1. short-circuited Pt(111)/wurtzite Al₀.₆₇Sc₀.₃₃N(0001)/Pt(111) capacitor, 8 cation planes thick, ordered alloy with zigzag chains of the rarer cation, fcc Pt strained to fit the film, abrupt single-domain model, with Al in place of all the outermost cations at its top interface, polarized away from the top interface, at the interface that the polarization points toward: r²SCAN+rVV10 (remark: not checked against measurements) areal density of Al(film)–Pt(electrode) contacts 7.2 per nm², d_min(Al_film–Pt_electrode) 2.54 angstrom, mean separation of film Al and electrode Pt atoms in contact across the interface 2.54 angstrom, areal density of Sc(film)–Pt(electrode) contacts 14.5 per nm², d_min(Sc_film–Pt_electrode) 2.69 angstrom, mean separation of film Sc and electrode Pt atoms in contact across the interface 3.14 angstrom
2. a shorted capacitor of wurtzite Al0.67Sc0.33N (0001) on Pt(111) and under Al(111), 8 cation planes thick, ordered alloy with zigzag chains of the rarer cation, fcc Pt and fcc Al strained to fit the film, abrupt single-domain model, polarized toward the top interface, at the interface that the polarization points away from: r²SCAN+rVV10 (remark: not checked against measurements) areal density of Al(film)–Pt(electrode) contacts 21.7 per nm², d_min(Al_film–Pt_electrode) 3.00 angstrom, mean separation of film Al and electrode Pt atoms in contact across the interface 3.04 angstrom